{"compound": "Cu2In", "space_group": "Cmcm", "system": "at 8 GPa", "method": "MS-B86bl", "density of states N(E) averaged over approximately EF ± 0.2 eV [states/eV per atom]": 0.263}
{"compound": "Y4Sn2N", "space_group": "I4/mmm, no. 139", "method": "DFT-r2SCAN", "density of states N(E) averaged over approximately EF ± 0.2 eV [states/eV per atom]": 0.800}
{"compound": "SiS2F5", "space_group": "C2/m, no. 12", "system": "on the lattice of SiSe2F5", "method": "DFT-r2SCAN", "density of states N(E) averaged over approximately EF ± 0.2 eV [states/eV per atom]": 0.169}
{"compound": "NbMoRu", "space_group": "P4/nmm, no. 129", "method": "DFT-HSE06", "density of states N(E) averaged over approximately EF ± 0.2 eV [states/eV per atom]": 0.443}
{"compound": "ScHfZr3", "space_group": "Cm", "system": "+1.6% biaxial strain in the (001) plane", "method": "DFT-r2SCAN", "density of states N(E) averaged over approximately EF ± 0.2 eV [states/eV per atom]": 1.442, "energy relative to the unstrained structure [meV atom⁻¹]": 4.647, "average in-plane stress (σxx + σyy)/2 (tensile > 0) [GPa]": 1.913}
{"compound": "Mg2NiAg3", "space_group": "R-3m", "system": "on the lattice of Mg2NiCu3", "method": "revTPSS", "density of states N(E) averaged over approximately EF ± 0.2 eV [states/eV per atom]": 0.358}
{"compound": "YScAl4", "space_group": "F-43m, no. 216", "method": "r2SCAN+D3(BJ)", "density of states N(E) averaged over approximately EF ± 0.2 eV [states/eV per atom]": 0.580}
{"compound": "Ta2TiNi", "space_group": "P4mm, no. 99", "system": "on the lattice of Zr2TiNi", "method": "DFT-HSE06", "density of states N(E) averaged over approximately EF ± 0.2 eV [states/eV per atom]": 0.557, "Fermi velocity averaged over the Fermi surface [10⁵ m/s]": 4.575}
{"compound": "Ti2InC", "space_group": "R3m, no. 160", "method": "DFT-PBEsol", "density of states N(E) averaged over approximately EF ± 0.2 eV [states/eV per atom]": 0.322, "Fermi velocity averaged over the Fermi surface [10⁵ m/s]": 4.281}
{"compound": "beryllium", "space_group": "P63/mmc, no. 194", "system": "+5.4% shear strain between [0001] and [11-20]", "method": "DFT-HSE06", "density of states N(E) averaged over approximately EF ± 0.2 eV [states/eV per atom]": 0.055}
{"compound": "TaNbSi3C5", "space_group": "P3m1, no. 156", "system": "at 1.5 GPa", "method": "HISS+SOC", "remark": "doubtful: the average over energy may be far from the value at the Fermi level itself, and can even change the other way", "density of states N(E) averaged over approximately EF ± 0.2 eV [states/eV per atom]": 0.235}
{"compound": "TiCr2", "space_group": "Fd-3m", "system": "-3% biaxial strain in the (001) plane", "method": "revTPSS", "density of states N(E) averaged over approximately EF ± 0.2 eV [states/eV per atom]": 0.538, "energy relative to the unstrained structure [meV atom⁻¹]": 24.88, "average in-plane stress (σxx + σyy)/2 (tensile > 0) [GPa]": -10.11}
{"compound": "TiSnS2Te2", "space_group": "P3m1", "method": "DFT (LDA)", "density of states N(E) averaged over approximately EF ± 0.2 eV [states/eV per atom]": 0.281}
{"compound": "Cu5Al", "space_group": "P-62m, no. 189", "method": "DFT-HSE06", "density of states N(E) averaged over approximately EF ± 0.2 eV [states/eV per atom]": 0.223}
{"compound": "MgLa2Ga3", "space_group": "P4/mmm, no. 123", "method": "WC", "density of states N(E) averaged over approximately EF ± 0.2 eV [states/eV per atom]": 0.659}
{"compound": "Ti3PtZn2", "space_group": "P-3m1", "method": "WC", "density of states N(E) averaged over approximately EF ± 0.2 eV [states/eV per atom]": 1.144}
{"compound": "W3VCN", "space_group": "Imm2, no. 44", "system": "-3% biaxial strain in the (010) plane", "method": "DFT-HSE06", "density of states N(E) averaged over approximately EF ± 0.2 eV [states/eV per atom]": 0.260, "energy relative to the unstrained structure [meV atom⁻¹]": 57.99, "average in-plane stress (σxx + σyy)/2 (tensile > 0) [GPa]": -28.47}
{"compound": "Pt2AgAu", "space_group": "P2/m, no. 10", "system": "-1% biaxial strain in the (001) plane", "method": "r2SCAN+SOC", "density of states N(E) averaged over approximately EF ± 0.2 eV [states/eV per atom]": 0.448, "Fermi velocity averaged over the Fermi surface [10⁵ m/s]": 6.465, "energy relative to the unstrained structure [meV atom⁻¹]": 3.410, "average in-plane stress (σxx + σyy)/2 (tensile > 0) [GPa]": -3.586}
{"compound": "Mo8FeW", "space_group": "P-1, no. 2", "method": "DFT-HSE06", "remark": "not the ground state", "density of states N(E) averaged over approximately EF ± 0.2 eV [states/eV per atom]": 0.464, "spin polarization around the Fermi energy [%]": 9.17, "maximum site-projected spin moment [μ_B]": 3.388}
{"compound": "niobium trialuminide", "space_group": "P4/mmm, no. 123", "method": "BEEF-vdW", "density of states N(E) averaged over approximately EF ± 0.2 eV [states/eV per atom]": 0.446, "Fermi velocity averaged over the Fermi surface [10⁵ m/s]": 5.774}
{"compound": "ordered CdS0.25Se0.75", "space_group": "Pmmm, no. 47", "method": "DFT-PBEsol", "density of states N(E) averaged over approximately EF ± 0.2 eV [states/eV per atom]": 0.262}
{"compound": "tungsten disulfide", "space_group": "R-3m, no. 166", "method": "rMS-RPBEl", "density of states N(E) averaged over approximately EF ± 0.2 eV [states/eV per atom]": 0.362, "Fermi velocity averaged over the Fermi surface [10⁵ m/s]": 4.669}
{"compound": "LaGa6", "space_group": "P4/mmm, no. 123", "method": "BLYP", "density of states N(E) averaged over approximately EF ± 0.2 eV [states/eV per atom]": 0.228}
{"compound": "LaPdNiP2", "space_group": "I-4m2, no. 119", "method": "r2SCAN-L", "density of states N(E) averaged over approximately EF ± 0.2 eV [states/eV per atom]": 0.370}
{"compound": "ordered Hf0.5Zr1.5Pt", "space_group": "P4mm, no. 99", "method": "optB88-vdW", "density of states N(E) averaged over approximately EF ± 0.2 eV [states/eV per atom]": 0.557}
{"compound": "Cu2Sb", "space_group": "Fm-3m", "method": "LAK", "density of states N(E) averaged over approximately EF ± 0.2 eV [states/eV per atom]": 0.392, "Fermi velocity averaged over the Fermi surface [10⁵ m/s]": 8.773}
{"compound": "Sr2CaAl3", "space_group": "P4/mmm", "system": "on the lattice of Sr2CaMg3", "method": "DFT-HSE06", "density of states N(E) averaged over approximately EF ± 0.2 eV [states/eV per atom]": 0.625}
{"compound": "1T-palladium disulfide", "method": "r2SCAN+rVV10", "density of states N(E) averaged over approximately EF ± 0.2 eV [states/eV per atom]": 0.274, "Fermi velocity averaged over the Fermi surface [10⁵ m/s]": 3.790}
{"compound": "NbB4", "space_group": "Immm, no. 71", "method": "AM05", "density of states N(E) averaged over approximately EF ± 0.2 eV [states/eV per atom]": 0.280}
{"compound": "CaZnAsN", "space_group": "P4/nmm", "method": "HSE03", "density of states N(E) averaged over approximately EF ± 0.2 eV [states/eV per atom]": 0.115}
{"compound": "La2LiCuZn4", "space_group": "Amm2, no. 38", "method": "optB86b-vdW", "density of states N(E) averaged over approximately EF ± 0.2 eV [states/eV per atom]": 0.564}
{"compound": "B4AlN2As3", "space_group": "R3m, no. 160", "method": "SCAN+rVV10", "density of states N(E) averaged over approximately EF ± 0.2 eV [states/eV per atom]": 0.037}